Simulation summary

We ran LAK on r2SCAN geometries on an In atom (bonded to 5 O at 2.03 to 2.29 Å) in amorphous InGaZnO4 generated with a cooling rate of 270 K/ps (quenched structure 3, no defects) (remark: such values missed their lab check, which had only other elements; a learned potential made the glass) and found that its ¹¹⁵In nuclear quadrupole coupling constant (C_Q) is -226 MHz.
When an In atom (bonded to 5 O; to 6 O without the defect; 2.52 Å from the defect) at an O vacancy (charge +2; the missing O was bonded to 1 In, 2 Ga and 1 Zn; nearest metals Ga at 2.4 Å, Zn at 2.5 Å, In at 2.5 Å, Ga at 2.8 Å and Ga at 3.6 Å) in a-InGaZnO (In:Ga:Zn = 1:2:1) is calculated with HSE06 on r2SCAN geometries (remark: such values missed their lab check, which had only other elements; a learned potential made the glass), the ¹¹⁵In nuclear quadrupole coupling constant (C_Q) is 284 MHz.
We ran LAK on r2SCAN geometries on an In atom (bonded to 6 O at 2.07 to 2.48 Å) in a-InGaZnO (In:Ga:Zn = 2:3:1) (quenched structure 2, no defects) (remark: such values missed their lab check, which had only other elements; a learned potential made the glass; the sign means little, as η is near 1) and found that its ¹¹⁵In nuclear quadrupole coupling constant (C_Q) is 223 MHz.
We ran LAK on r2SCAN geometries on an In atom (bonded to 7 O; 3.92 Å from the defect) at interstitial H (charge +1; as a hydroxyl; nearest metals Zn at 2.3 Å, In at 2.3 Å, Zn at 2.4 Å, Ga at 2.7 Å and Zn at 3.0 Å) in a-InGaZnO (In:Ga:Zn = 2:1:3) (remark: such values missed their lab check, which had only other elements; a learned potential made the glass; the sign means little, as η is near 1) and found that its ¹¹⁵In nuclear quadrupole coupling constant (C_Q) is 169 MHz.
When an In atom (bonded to 5 O; 3.83 Å from the defect) at an O vacancy holding one H (charge +1; as H on metal; the missing O was bonded to 3 In; nearest metals In at 2.0 Å, In at 2.5 Å, Zn at 2.8 Å, In at 2.9 Å and In at 3.3 Å) in amorphous In-Ga-Zn oxide (In:Ga:Zn = 4:2:3) is calculated with HSE06 on r2SCAN geometries (remark: such values missed their lab check, which had only other elements; a learned potential made the glass), the ¹¹⁵In nuclear quadrupole coupling constant (C_Q) is 373 MHz.
When an In atom (bonded to 6 O; to 5 O without the defect; 2.56 Å from the defect) at an O vacancy holding two H (charge +2; as one H on metal and a hydroxyl; the missing O was bonded to 1 In, 1 Ga and 1 Zn; nearest metals Ga at 1.8 Å, Zn at 2.1 Å, In at 2.1 Å, Ga at 3.0 Å and Zn at 3.6 Å) in amorphous In-Ga-Zn oxide (In:Ga:Zn = 2:1:1) is calculated with HSE06 on r2SCAN geometries (remark: such values missed their lab check, which had only other elements; a learned potential made the glass; includes a lasting rearrangement of the glass), the ¹¹⁵In nuclear quadrupole coupling constant (C_Q) is 177 MHz.
We ran HSE06 on r2SCAN geometries on an In atom (bonded to 7 O at 2.20 to 2.55 Å) in amorphous In-Ga-Zn oxide (In:Ga:Zn = 3:1:1) (defect-free, quenched sample 2) (remark: such values missed their lab check, which had only other elements; a learned potential made the glass) and found that its ¹¹⁵In nuclear quadrupole coupling constant (C_Q) is 169 MHz.
We ran HSE06 on r2SCAN geometries on an In atom (bonded to 6 O; to 5 O without the defect; 2.59 Å from the defect) at interstitial H (charge -1; as a hydroxyl; nearest metals In at 2.6 Å, In at 2.7 Å, In at 3.0 Å, In at 3.0 Å and In at 3.1 Å) in amorphous In-Ga-Zn oxide (In:Ga:Zn = 3:1:2) (remark: such values missed their lab check, which had only other elements; a learned potential made the glass; the structure isn't a minimum in HSE06; it may ionize in a larger cell; metals trap two of the electrons, and in HSE06 such forms are almost never as stable as charge +1; includes a lasting rearrangement of the glass) and found that its ¹¹⁵In nuclear quadrupole coupling constant (C_Q) is 176 MHz.